We ran HISS on interstitial W in 4H-SiC [P63mc] (net spin 1 μB at charge +3 and 0 μB at charge +2) (remark: this method missed its lab check) and found that its charge-state transition level (3+/2+) referenced to the VBM is 0.85 eV and its charge-state transition level (3+/2+) under the CBM is 2.83 eV. When free-standing 2H-MoS2 ML with Ta at one Mo site and an H atom adsorbed beside it is calculated with rev-vdW-DF2 (remark: the same atoms are lower as another defect; such values missed their lab check), the charge-state transition level (0/1−) referenced to the VBM is 1.94 eV, the charge-state transition level (0/1−) under the CBM is -0.21 eV and the (0/-1) charge transition level relative to the vacuum level is -4.22 eV. When substitutional Mg on the Ga site in freestanding GaS monolayer is calculated with rev-vdW-DF2 (remark: such values missed their lab check), the charge-state transition level (1+/0) referenced to the VBM is 0.31 eV, the charge-state transition level (1+/0) under the CBM is 2.12 eV, the (+1/0) charge transition level relative to the vacuum level is -6.13 eV, the charge-state transition level (0/1−) referenced to the VBM is 0.91 eV, the charge-state transition level (0/1−) under the CBM is 1.52 eV and the (0/-1) charge transition level relative to the vacuum level is -5.54 eV. When Si_ad on free-standing ML 2H-WS2 is calculated with rev-vdW-DF2 (remark: such values missed their lab check), the charge-state transition level (2+/1+) referenced to the VBM is -0.10 eV, the charge-state transition level (2+/1+) under the CBM is 1.96 eV, the (+2/+1) charge transition level relative to the vacuum level is -6.03 eV, the charge-state transition level (1+/0) referenced to the VBM is 0.71 eV, the charge-state transition level (1+/0) under the CBM is 1.15 eV and the (+1/0) charge transition level relative to the vacuum level is -5.22 eV. When one N atom replacing one O atom in amorphous In-Ga-Zn oxide (In:Ga:Zn atomic ratio 2:1:1) (parent site O, CN = 3: Ga (1.87 Å), In (2.05 Å), In (2.14 Å)) is calculated with HSE06 hybrid DFT (remark: a learned potential made the glass; not checked against measurements, and a related check on crystals missed; one site in one model), the charge-state transition level (1+/1−) referenced to the VBM is 1.28 eV. We ran HSE06 hybrid DFT on the N–H complex (N_i–H_i) in m-HfO2 (spin state with total moment 0 μB for defect charge +2 and 1 μB for defect charge +1, metastable form of the defect at charge +1) (remark: one charge is never the lowest (negative U)) and found that its charge-state transition level (2+/1+) referenced to the VBM is 5.03 eV and its charge-state transition level (2+/1+) under the CBM is 0.69 eV. When C on Zr's site in ZrO2 [Pca21] is calculated with DD-RSH-CAM, the charge-state transition level (0/2−) referenced to the VBM is 5.02 eV and the charge-state transition level (0/2−) under the CBM is 1.45 eV. When Cl on N's site in Si2ON2 [Cmc21] is calculated with G0W0@r2SCAN + r2SCAN relaxation energies (remark: the host's gap may be too narrow; the carriers probably lie mostly on the host's atoms; not converged with the cell's size; not checked against measurements), the charge-state transition level (2+/0) referenced to the VBM is 3.25 eV, the charge-state transition level (0/1−) referenced to the VBM is 4.80 eV and the charge-state transition level (1−/2−) referenced to the VBM is 5.03 eV. We ran HSE06 hybrid DFT on an Al-vacancy complex (V_Si–Al_Si) in Si-I (M_tot = 1 μ_B at q = 0, M_tot = 2 μ_B at q = -1) (remark: the spin is unsure) and found that its charge-state transition level (0/1−) referenced to the VBM is 0.40 eV and its charge-state transition level (0/1−) under the CBM is 0.74 eV. We ran HSE06 hybrid DFT on Ba-site B (B_Ba) in rhombohedral BaTiO3 (remark: not converged with the cell's size; the host's gap is unsure; this method missed its lab check) and found that its charge-state transition level (1+/0) referenced to the VBM is 3.46 eV and its charge-state transition level (1+/0) under the CBM is 0.83 eV. When Zn-site Re (Re_Zn) in rhombohedral ZnInGaO4 [R3m, rhombohedral] is calculated with HSE06 hybrid DFT (remark: spin-orbit coupling matters here, and is left out; less sure for a partly filled d or f shell; a charge may not be stable; an unsure finite-size correction; the carriers may be the host's own; the host's gap may be too narrow), the charge-state transition level (5+/4+) referenced to the VBM is 0.12 eV and the charge-state transition level (5+/4+) under the CBM is 2.91 eV. When N on O's site in amorphous In2O3 (at an O site originally bonded to In at 2.12 Å, In at 2.12 Å, In at 2.18 Å, In at 2.25 Å) is calculated with HSE06 hybrid DFT (remark: a learned potential made the glass; not checked against measurements, and a related check on crystals missed; one site in one model), the charge-state transition level (1+/1−) referenced to the VBM is 1.40 eV. We ran G0W0@r2SCAN + r2SCAN relaxation energies on O-site Br (Br_O) in α-Al2O3 (remark: the carriers may be the host's own; a charge may not be stable; the host's gap may be too narrow; not converged with the cell's size; not checked against measurements) and found that its charge-state transition level (2+/1+) referenced to the VBM is 0.32 eV. When free-standing Janus WSSe ML (2H) containing Se at one W site is calculated with rev-vdW-DF2 (remark: an unsure charge correction; such values missed their lab check), the charge-state transition level (1−/2−) referenced to the VBM is 2.25 eV, the charge-state transition level (1−/2−) under the CBM is -0.50 eV and the (-1/-2) charge transition level relative to the vacuum level is -3.39 eV. When the H–vacancy complex (H_i–V_B) in zincblende BAs (ground-state configuration in each charge state) is calculated with HSEsol (remark: not checked against measurements), the charge-state transition level (1−/2−) referenced to the VBM is 1.10 eV, the pressure coefficient of ε(-1/-2) − EV is 8 meV/GPa and the d[EC − ε(-1/-2)]/dP is -14 meV/GPa. When oxygen ad-atom on a free-standing BiOCl sheet one layer thick is calculated with r2SCAN+rVV10+SOC (remark: the same atoms are lower as another defect; such values missed their lab check), the charge-state transition level (0/1−) referenced to the VBM is 1.32 eV, the charge-state transition level (0/1−) under the CBM is 1.52 eV, the (0/-1) charge transition level relative to the vacuum level is -6.41 eV, the charge-state transition level (1−/2−) referenced to the VBM is 1.82 eV, the charge-state transition level (1−/2−) under the CBM is 1.03 eV and the (-1/-2) charge transition level relative to the vacuum level is -5.92 eV.